rVV10 run on manganese molybdate (MnMoO4) (C2/c, no. 15) (remark: not the ground state) finished: theoretical density = 4.910 g/cm^3, avg. NN distance rNN = 1.865 Å, a-axis lattice constant = 6.575 Å, lattice parameter b = 11.97 Å, c lattice constant = 4.886 Å, cell angle beta (conventional cell) = 130.9 °; vs measured: MnMoO4 (monoclinic, C2/m): density = 4.05 g/cm³ (298 K)
r2SCAN run on Pb3Sn2ZnS6 (C2/m) finished: minimum optical phonon frequency ω_min at the Γ point (imaginary modes negative) = -102.2 cm⁻¹